First-principles data

With r2SCAN+rVV10, we obtain for the reaction Hf(NMe2)4 → C8H23HfN4* + H* (by C-H scission; Hf(NMe2)4 = tetrakis(dimethylamido)hafnium) at a full inhibitor layer of ethanol (bound by EtOH → C2H5O* + ½ H2; 6.7 per nm²), less one molecule per cell, on clean (110) facet of W (1.48 nm² cell) (remark: the reference layer relaxed to a lower form) a reacting C-H distance at the transition state of 1.89 Å, a reacting H-W distance at the transition state of 1.87 Å and a reacting C-W distance at the transition state of 3.02 Å.
Calculations on the reaction HfCp2Cl2 → C10H9Cl2Hf* + H* (by C-H scission; HfCp2Cl2 = dichlorobis(cyclopentadienyl)hafnium) at a full inhibitor layer of acetic acid (bound by AcOH → C2H3O2* + ½ H2; 7.6 per nm²), less one molecule per cell, on clean (0001) facet of Ru (1.57 nm² cell) with r2SCAN+rVV10 yield a reacting C-H distance at the transition state of 1.69 Å, a reacting H-Ru distance at the transition state of 1.63 Å and a reacting C-Ru distance at the transition state of 2.12 Å.